When Ir at the Sn position in herzenbergite (tin monosulfide) (on 1 of 16 sublattice sites) is calculated with DFT (PBEsol) (remark: doubtful: the moment doesn't fit the electron count, so bands are partly filled on this k-mesh), the theoretical electronic gap between occupied and empty levels is 0.000 eV.

We ran r²SCAN+D3(BJ) on P substituting for S (site 3 of 3) in Ta4MoS3Se7 (Cm) (1 in 9) and found that its DOS near E<sub>F</sub> (about ±0.4 eV) is 0.516 states/eV per atom.

When La3AuAl3Si2 (P-62m) is calculated with mBEEF, the DOS near E<sub>F</sub> (about ±0.2 eV) is 0.443 states/eV per atom.

When neutral interstitial H in Sn<sub>3</sub>GeSi<sub>10</sub> (Cm) (supercell size: 42 atoms) is calculated with r2SCAN meta-GGA, the DOS near E<sub>F</sub> (about ±0.4 eV) is 0.073 states/eV per atom.

When MoRh<sub>2</sub>Zn (P4/mmm) is calculated with r2SCAN meta-GGA, the a is 2.813 Å, the lattice parameter c is 7.070 Å, the calculated density is 10.89 g/cc, the average nearest-neighbor distance is 2.645 Å and the separation of the closest pair of atoms is 2.630 Å.

When MnAuO<sub>3</sub> (P2<sub>1</sub>/m) is calculated with HSE06 hybrid DFT (remark: not the ground state), the reciprocal of the direction-averaged inverse hole effective mass is 2.421 m_0 and the max. atomic spin moment m<sub>s</sub> is 3.466 μB.

When the (10-11) surface plane of Ag<sub>2</sub>Cu<sub>2</sub>In (R-3m) (5.0 Å slab) is calculated with r2SCAN meta-GGA, the average nearest-neighbor distance is 2.575 Å, the distance between the top and bottom atomic planes of the slab is 3.677 Å and the separation of the closest pair of atoms is 2.412 Å.

We ran rev-vdW-DF2 on Zn at the In position in InBiO<sub>4</sub> (P2/c) (on 1 of 4 sublattice sites) and found that its cell spin magnetic moment is 1.074 μB and its max. atomic spin moment m<sub>s</sub> is 0.366 μB.

When the (100) surface of SrFeCoSi2 (I-4m2) (9.9 Å film) is calculated with PBEsol+DMFT, the theoretical band gap is 0.00 eV.

We ran r2SCAN meta-GGA on Sr<sub>2</sub>PtZn<sub>3</sub>Ga<sub>4</sub> (C222) and found that its DOS near E<sub>F</sub> (about ±0.4 eV) is 0.400 states/eV per atom.

When Ga<sub>2</sub>Sn<sub>2</sub>Bi (I4/mmm) is calculated with DFT (PBEsol) (remark: without LO-TO splitting), the top zone-centre optical mode is 163 1/cm.

We ran r2SCAN meta-GGA on Se at the P position (site 6 of 6) in InGa<sub>2</sub>P<sub>3</sub> (Pm) (on 1 of 12 sublattice sites) (remark: doubtful) and found that its substitution energy E<sub>sub</sub> is 0.58 eV.

When a neutral Zn vacancy in a sheet of SnZnSeTe (36-atom cell) is calculated with r2SCAN meta-GGA (remark: doubtful), the electron affinity (EA) is 6.12 eV.

We ran rVV10 on a sheet of VSnS4 (Pmn21) (1 layer) (remark: doubtful) and found that its WF is 5.94 eV.

We ran HSE12s on the (11-20) surface plane of V<sub>2</sub>CGe (R3m) (8.8 Å slab) and found that its WF is 3.94 eV.

We ran r2SCAN meta-GGA on a neutral Ir antisite on the Fe site (site 2 of 3) in VFe<sub>6</sub>Ir (P4/mmm) (32 atoms per supercell, pure elements as reference) (remark: doubtful) and found that its E<sub>form</sub> is -0.65 eV.